Task: estimate the r2SCAN+rVV10 result for C12H12N2O2 [P21/c, no. 14].
Answer: C 2p orbital occupancy per atom 2.8, occupied C 2p band centre relative to the VBM -4.69 eV, H 1s orbital occupancy per atom 0.7, occupied H 1s band centre relative to the VBM -5.56 eV, O 2p orbital occupancy per atom 4.8 and occupied O 2p band centre relative to the VBM -3.03 eV

Q: What does r2SCAN+rVV10 give for LaAs2 [P21/c]?
A: The La 5d orbital occupancy per atom is 2.0, the La 4f orbital occupancy per atom is 0.2, the occupied La 4f band centre relative to the VBM is -1.61 eV, the As 4s orbital occupancy per atom is 1.6, the occupied As 4s band centre relative to the VBM is -10.41 eV and the As 4p orbital occupancy per atom is 3.5.

Task: estimate the r2SCAN+rVV10 result for BaAu2GeSe2S2 [C2].
Answer: Ba 5p orbital occupancy per atom 6.0, occupied Ba 5p band centre relative to the VBM -13.48 eV, Au 5d orbital occupancy per atom 9.6, occupied Au 5d band centre relative to the VBM -3.67 eV, Ge 4s orbital occupancy per atom 1.3 and occupied Ge 4s band centre relative to the VBM -10.62 eV

Q: What does r2SCAN+U+rVV10 give for In2CrF6 [C2/m, no. 12]?
A: The F 2p orbital occupancy per atom is 5.6 and the band center ε_2p − E_F of occupied F states is -5.41 eV.

Task: estimate the r2SCAN+rVV10 result for C9H15NO8 [P21, no. 4].
Answer: N 2p orbital occupancy per atom 3.3 and occupied N 2p band centre relative to the VBM -7.74 eV

Q: What does DFT (r2SCAN) give for Y6GeC2Se3 [C2/m, no. 12]?
A: The Y 4d orbital occupancy per atom is 1.9, the Ge 4s orbital occupancy per atom is 1.3, the band center ε_4s − E_F of occupied Ge states is -7.92 eV, the Ge 4p orbital occupancy per atom is 3.2, the band center ε_4p − E_F of occupied Ge states is -1.33 eV and the C 2p orbital occupancy per atom is 3.4.

Q: What does DFT (r2SCAN) give for La4Au5Zn3 [Pm, no. 6]?
A: The Zn 3d orbital occupancy per atom is 9.9 and the band center ε_3d − E_F of occupied Zn states is -7.39 eV.

Task: estimate the DFT (r2SCAN) result for Ca5Pt4Au [P4/mmm].
Answer: Pt 5d orbital occupancy per atom 9.5, band center ε_5d − E_F of occupied Pt states -2.61 eV, Au 5d orbital occupancy per atom 9.9 and band center ε_5d − E_F of occupied Au states -4.74 eV

Q: What does r2SCAN+rVV10 give for YSbAt6 [C2, no. 5]?
A: The At 6p orbital occupancy per atom is 5.2 and the occupied At 6p band centre relative to the VBM is -1.64 eV.

Q: What does DFT (r2SCAN) give for Sc3MgO [Cm, no. 8]?
A: The Sc 3d orbital occupancy per atom is 1.8, the band center ε_3d − E_F of occupied Sc states is -1.35 eV, the O 2p orbital occupancy per atom is 5.0 and the band center ε_2p − E_F of occupied O states is -6.24 eV.

Q: What does r2SCAN+rVV10 give for PdCr(NH3)4O4 [I41/amd]?
A: The N 2p orbital occupancy per atom is 4.3, the occupied N 2p band centre relative to the VBM is -5.51 eV, the H 1s orbital occupancy per atom is 0.4 and the occupied H 1s band centre relative to the VBM is -6.71 eV.

Task: estimate the DFT (r2SCAN) result for monoclinic disilver carbonate.
Answer: Ag 4d orbital occupancy per atom 9.8, occupied Ag 4d band centre relative to the VBM -2.96 eV, C 2p orbital occupancy per atom 1.4, occupied C 2p band centre relative to the VBM -7.56 eV, O 2p orbital occupancy per atom 4.8 and occupied O 2p band centre relative to the VBM -4.88 eV